Calculated properties

Task: estimate the DFT-r2SCAN result for MnIr$_2$ (space group #63).
Answer: largest atomic moment 3.35 μB, magnetisation 0.00 T, size of the spin polarisation at Fermi level 0.00 % and lead of parallel spins over the best other order -144 meV per magnetic atom

Q: What does r2SCAN+U+rVV10 give for Cr4O5F2 (space group P-1)?
A: The largest atomic moment is 2.35 μB, the magnetisation is 0.00 T and the lead of parallel spins over the best other order is -34 meV per magnetic atom.

Q: What does DFT-r2SCAN give for RuTaO$_4$ (space group #65) (remark: the magnetic order is undecided)?
A: The largest atomic moment is 0.67 μB, the magnetisation is 0.18 T, the size of the spin polarisation at Fermi level is 79 % and the lead of parallel spins over the best other order is 3.2 meV per magnetic atom.

Q: What does DFT-r2SCAN give for MnCoAs (space group #62)?
A: The largest atomic moment is 3.69 μB, the magnetisation is 0.90 T, the size of the spin polarisation at Fermi level is 7 % and the lead of parallel spins over the best other order is 31 meV per magnetic atom.

Q: What does DFT-r2SCAN give for Ti$_4$Pd$_{20}$AgAu$_{11}$In$_4$ (space group #123) (remark: the magnetic order is undecided)?
A: The largest atomic moment is 0.33 μB, the magnetisation is 0.00 T, the size of the spin polarisation at Fermi level is 0.00 % and the lead of parallel spins over the best other order is -1 meV per magnetic atom.

Q: What does DFT-r2SCAN give for MgVRh$_2$ (space group #225)?
A: The largest atomic moment is 1.16 μB, the magnetisation is 0.00 T, the size of the spin polarisation at Fermi level is 0.00 % and the lead of parallel spins over the best other order is -6 meV per magnetic atom.

Q: What does DFT-r2SCAN give for Zn$_3$Ga$_3$O$_8$ (space group #166)?
A: The largest atomic moment is 0.15 μB and the magnetisation is 0.08 T.

Task: estimate the r2SCAN+U+rVV10 result for BiCu$_2$O$_4$ (space group #88).
Answer: largest atomic moment 0.63 μB and magnetisation 0.00 T

Task: estimate the DFT-r2SCAN result for NaGd2Os5Si5 (space group P4/nmm) (remark: the magnetic order is undecided).
Answer: largest atomic moment 7.11 μB, magnetisation 0.19 T, size of the spin polarisation at Fermi level 11 % and lead of parallel spins over the best other order -1 meV per magnetic atom

Q: What does DFT-r2SCAN give for Zr$_4$H (space group #156) (remark: the magnetic order is undecided)?
A: The largest atomic moment is 0.06 μB, the magnetisation is 0.03 T and the size of the spin polarisation at Fermi level is 13 %.

Task: estimate the r2SCAN+U result for Co$_3$Ge$_5$Sb$_2$O$_{20}$ (space group #35).
Answer: largest atomic moment 0.83 μB, magnetisation 0.00 T and lead of parallel spins over the best other order -5 meV per magnetic atom

Task: estimate the r2SCAN+rVV10 result for Nb$_3$V (space group #225).
Answer: largest atomic moment 1.53 μB, magnetisation 0.00 T, size of the spin polarisation at Fermi level 0.00 % and lead of parallel spins over the best other order -46 meV per magnetic atom

Q: What does DFT-r2SCAN give for Ti$_7$CuC$_6$N$_2$ (space group #225)?
A: The largest atomic moment is 0.29 μB, the magnetisation is 0.00 T, the size of the spin polarisation at Fermi level is 0.00 % and the lead of parallel spins over the best other order is -11.3 meV per magnetic atom.

Q: What does DFT-r2SCAN give for ZrTc$_4$Ge$_2$ (space group #166) (remark: the magnetic order is undecided)?
A: The largest atomic moment is 0.75 μB, the magnetisation is 0.14 T, the size of the spin polarisation at Fermi level is 27 % and the lead of parallel spins over the best other order is 3 meV per magnetic atom.

Task: estimate the r2SCAN+rVV10 result for Rb$_2$Ni$_9$In$_7$ (space group #164) (remark: the magnetic order is undecided).
Answer: largest atomic moment 0.41 μB, magnetisation 0.09 T, size of the spin polarisation at Fermi level 20 % and lead of parallel spins over the best other order 0.0 meV per magnetic atom

Q: What does DFT-r2SCAN give for Ca$_3$Co$_2$PdN$_2$ (space group #115)?
A: The largest atomic moment is 1.38 μB, the magnetisation is 0.00 T, the size of the spin polarisation at Fermi level is 0.00 % and the lead of parallel spins over the best other order is -242 meV per magnetic atom.